compound, symmetry, system, method, remark, result
CdBe3Se2Te2, Pm, -, PBEsol, -, average distance from the Be site to its 4 nearest neighbors 2.378 Å
monoclinic TaNbO5, P2/m, +1.5% isotropic strain within the (001) plane, MACE-MPA-0 (machine-learned potential), doubtful: it relaxed to a cell whose proportions differ from the given one's by over 8%, E(ε) − E(0) 1.739 meV per atom; ⟨σ_∥⟩ (tension positive) 1.039 GPa
monoclinic IrNi3Si4, Cc, +1.6% uniaxial strain parallel to [001], r2SCAN, -, d_max from Ir to its first coordination shell 2.475 Å; avg. transverse strain ε_T -0.495 %
monoclinic MgZnW2O8, P2, +2.4% uniaxial strain parallel to [001], HSE06@PBE, -, calculated smallest direct gap 5.003 eV
Sb2S3, R-3m, +1.5% biaxial strain in the (0001) plane, LDA, without LO-TO splitting, highest optical phonon frequency at Γ 284 1/cm
trigonal AuPdSn2, P-31m, -, PBE, doubtful, N(E) within ~0.4 eV of E_F 0.359 states/eV per atom
tetragonal VPdGe, P4/nmm, -, r2SCAN, -, formation energy from the elements -0.28 eV atom⁻¹
tetragonal Ti4Co5Pt, P4/mmm, -, PBEsol, doubtful: it includes the strain energy of another functional's geometry, formation energy from the elements -0.32 eV atom⁻¹
orthorhombic CSi2, Imma, -, GFN1-xTB (tight binding), doubtful: it relaxed to a cell whose proportions differ from the given one's by over 8%, V/N 13.5 Å³/atom
monoclinic Sc2AlN3, C2/m, -, PBE, -, formation energy from the elements -1.59 eV atom⁻¹
α-silicon nitride, -, -1% isotropic strain within the (0001) plane, GFN1-xTB (tight binding), -, E(ε) − E(0) 2.509 meV per atom; ⟨σ_∥⟩ (tension positive) -3.539 GPa
CdZrO3, Pm-3m, -, PBEsol, -, calculated band-gap energy 0.00 eV